r²SCAN run on orthorhombic Sc₅Pt₂In₄(120) surface (Pbam, No. 55) finished: surface energy σ = 1.38 J m⁻²
r²SCAN run on hexagonal Lu₂Re₃Al (P6₃/mmc, No. 194) finished: theoretical density = 14.46 g/cm^3, formation energy ΔEcp relative to the most competing phases = -8 meV atom⁻¹, cohesion energy = 6.13 eV per atom, DOS(EF) = 0.56 per eV per atom
the study of a defect (r²SCAN+rVV10, against HSE06's band edges) run on orthorhombic BeSnN₂ (Pna2₁, No. 33), Al replacing Sn finished: mid-gap defect formation energy in the most favourable chemical-potential limit = 1.10 eV
HSE06 run on monoclinic LiMg₇V₁₅AsO₃₂ (Cm, No. 8) (remark: the magnetic order is undecided) finished: net magnetic moment μ = 0.12 μB per atom
r²SCAN, from the Fermi surface run on hexagonal HfNiAl (P6̄2m, No. 189) finished: mean intraband plasma frequency = 3.08 eV
r²SCAN+U+rVV10 run on monoclinic Na₃Ni₂TaO₆ (C2/m, No. 12) finished: ΔHf = -2.11 eV per atom
HSE06+D3 run on trigonal PbMg₇Ga₈Se₁₂S₈ (P3m1, No. 156) finished: calculated band gap with SOC = 0.78 eV, theoretical density = 4.54 g/cm^3, formation energy ΔEcp relative to the most competing phases = 42 meV atom⁻¹
r²SCAN run on tetragonal CaNb₂Ir₂ (I4/mmm, No. 139) finished: minimum swap energy ΔE_swap over pairs of unlike atoms = 2.90 eV